DFT results

Crystal  Space group  Method  Formation enthalpy [eV/atom]
Hf2Al3C4  P63/mmc  DFT-r2SCAN  -0.62
Sc2Ti5Ge2N10  P-3m1  DFT-r2SCAN  -1.51
InWO4  C2/m  r²SCAN+U  -2.02
Ca3In4O8  I4/mmm  DFT-r2SCAN  -2.03